Computed values

crystal  space group  case  functional  remark  result
one Br atom on free-standing graphene with a four-atom hole (one C and its three neighbours) whose 6 rim atoms each carry one H  -  -  HSE06-D3(BJ) on r2SCAN+rVV10 geometries  barely checked against measurements  atomic binding energy at the strongest binding site (free-atom reference, exothermic positive) 1.18 eV; E_ads(½ Br2) at the deepest site -0.03 eV; deepest-site energy referenced to an adatom on the defect-free sheet -0.60 eV
OsAl  Pm-3m, #221  free-standing (110) slab, 4.03 nm thick,, 19 atomic layers  PBEsol on rescaled r2SCAN geometries  -  electronic density of states at the Fermi energy, N(E_F) 0.699 states/(eV atom)
SiO2(101) (α-cristobalite, 4.9 single silanols/nm²)  -  band of the antisymmetric C-H stretch of CH3 bonded to C (4 modes per cell) at the reacting site after the step O-HfCl3* + iPrOH → O-HfCl2(OiPr)* + HCl (earlier: HfCl4 binds at O-H and loses Cl as HCl), 1.6 nm² cell  rev-vdW-DF2  such values missed their lab check in r2SCAN+rVV10; the product may have lower forms  intensity-weighted mean harmonic frequency 3019 1/cm
reaction ZrCp2Cl2* → ZrCpCl2* + (Cp)* on Al-terminated D023-ZrAl3(110)  -  -  RPBE//rev-vdW-DF2  this method puts whole depositions too far uphill  energy of reaction with all species adsorbed separately -0.20 eV